Calculated properties

Ca2IrC [P4/mmm] was studied in r²SCAN, where its Drude plasma frequency equals 4.17 eV, its √⟨v_F²⟩ equals 6.12 ×10⁵ m/s, its ρ$_{0}$ × λ equals 18.1 ×10⁻¹⁶ Ω m², its ω$_{p}$,min equals 2.08 eV, its maximum plasma frequency equals 6.59 eV and its ρ$_{0λ}$ along the best axis equals 7.67 ×10⁻¹⁶ Ω m². Cu$_{4}$Zn$_{3}$Al$_{2}$ [P-3m1] was studied in r²SCAN, where its Drude plasma frequency equals 8.02 eV, its √⟨v_F²⟩ equals 14.4 ×10⁵ m/s, its ρ$_{0}$ × λ equals 11.2 ×10⁻¹⁶ Ω m², its ω$_{p}$,min equals 7.53 eV, its maximum plasma frequency equals 8.26 eV and its ρ$_{0λ}$ along the best axis equals 10.5 ×10⁻¹⁶ Ω m². BaSr$_{2}$LaPd [P4/mmm] was studied in r²SCAN, where its Drude plasma frequency equals 2.12 eV, its √⟨v_F²⟩ equals 3.20 ×10⁵ m/s, its ρ$_{0}$ × λ equals 36.3 ×10⁻¹⁶ Ω m², its ω$_{p}$,min equals 1.97 eV, its maximum plasma frequency equals 2.40 eV and its ρ$_{0λ}$ along the best axis equals 27.2 ×10⁻¹⁶ Ω m². Within r²SCAN, Zr$_{5}$CS$_{5}$ [C2/m] is found to have a Drude plasma frequency of 3.83 eV, a √⟨v_F²⟩ of 6.02 ×10⁵ m/s, a ρ$_{0}$ × λ of 22.3 ×10⁻¹⁶ Ω m², an ω$_{p}$,min of 1.33 eV, a maximum plasma frequency of 6.24 eV and a ρ$_{0λ}$ along the best axis of 9.20 ×10⁻¹⁶ Ω m². Ni$_{3}$Au$_{5}$ [Cmmm] was studied in r²SCAN, where its Drude plasma frequency equals 3.55 eV, its √⟨v_F²⟩ equals 3.36 ×10⁵ m/s, its ρ$_{0}$ × λ equals 14.6 ×10⁻¹⁶ Ω m², its ω$_{p}$,min equals 3.26 eV, its maximum plasma frequency equals 3.93 eV and its ρ$_{0λ}$ along the best axis equals 12.5 ×10⁻¹⁶ Ω m². Within r²SCAN, Y$_{2}$Zn$_{3}$Ge [Fmmm] is found to have a Drude plasma frequency of 3.51 eV, a √⟨v_F²⟩ of 4.09 ×10⁵ m/s, a ρ$_{0}$ × λ of 17.7 ×10⁻¹⁶ Ω m², an ω$_{p}$,min of 2.96 eV, a maximum plasma frequency of 3.99 eV and a ρ$_{0λ}$ along the best axis of 13.4 ×10⁻¹⁶ Ω m². Sc$_{2}$ZnAl$_{3}$ [Fmmm] was studied in r²SCAN, where its Drude plasma frequency equals 4.11 eV, its √⟨v_F²⟩ equals 5.23 ×10⁵ m/s, its ρ$_{0}$ × λ equals 16.5 ×10⁻¹⁶ Ω m², its ω$_{p}$,min equals 4.00 eV, its maximum plasma frequency equals 4.28 eV and its ρ$_{0λ}$ along the best axis equals 15.7 ×10⁻¹⁶ Ω m². SrMgAg$_{2}$Ge [Imm2] was studied in r²SCAN, where its Drude plasma frequency equals 4.40 eV, its √⟨v_F²⟩ equals 6.42 ×10⁵ m/s, its ρ$_{0}$ × λ equals 18.3 ×10⁻¹⁶ Ω m², its ω$_{p}$,min equals 3.05 eV, its maximum plasma frequency equals 5.65 eV and its ρ$_{0λ}$ along the best axis equals 12.8 ×10⁻¹⁶ Ω m².